Computed values

4H-carborundum, chlorine-vacancy pair (Cl_C–V_Si), 4H polytype, charge +1, spin 1, on the hexagonal site of Si and the quasi-cubic site of C, about Cs symmetry, nucleus: C with 4 Si at 1.88 to 1.89 Å, 2.96 Å from the atom with the most spin, mean of 2 alike / r2SCAN on HSE06 geometries (remark: in a test radical the isotropic part was over 25% off the all-electron value) / isotropic ¹³C hyperfine coupling constant 8.12 MHz / b(¹³C) (where A∥ = a + 2b) 1.76 MHz